DFT results

Task: estimate the mBEEF result for triclinic B6Nb7S (P-1) (two dopants in close proximity) (remark: doubtful: it includes the strain energy of another functional's geometry).
Answer: E_int of the pair (< 0 for attraction) 0.220 eV

Task: estimate the PBEsol result for the (110) tetragonal Al4Co5Fe surface (P4/mmm) (t_film = 4.0 Å).
Answer: mean density of states in a window of roughly ±0.2 eV centred on EF 1.307 states/eV per atom, spin polarization near the Fermi level -52.46 % and max. atomic spin moment ms 2.712 μ_B

Task: estimate the r2SCAN result for orthorhombic Mo2Nb2Si10Ta (Fmmm).
Answer: volume 14.1 Å3/atom

Task: estimate the r2SCAN result for a neutral Ga-on-Cu antisite in InCuGa2O4 (C2/m) (32-atom cell).
Answer: average displacement of first-nearest-neighbor atoms away from the defect site 0.178 angstrom and greatest distance moved by any host atom 0.254 angstrom

Task: estimate the PET-MAD-S 1.6 (machine-learned potential) result for the (001) monoclinic SScSe surface (C2/m) (t_film = 20.2 Å).
Answer: surface energy σ 0.40 J/m2

Task: estimate the CHGNet 0.3.0 (machine-learned potential) result for monoclinic O8Ti3W (P2).
Answer: highest Γ-point phonon frequency of the simulation cell 642.2 cm⁻¹

Task: estimate the DD-r²SCANH result for C substituting for S (site 3 of 3) in hexagonal Ga2S3 (P61) (1 in 18).
Answer: computed largest spacing between adjacent energy levels near the Fermi level 3.266 eV, computed highest occupied to lowest unoccupied eigenvalue gap 3.266 eV, cell spin magnetic moment 2 μ_B and max. atomic spin moment ms 1.139 μ_B
As measured, undoped Ga2S3 (α) has an optical gap of 3.42 eV (77 K).

Task: estimate the vdW-DF-cx result for monoclinic S5Sc6 (C2/m) (remark: doubtful: it includes the strain energy of another functional's geometry).
Answer: heat of formation -1.93 eV per atom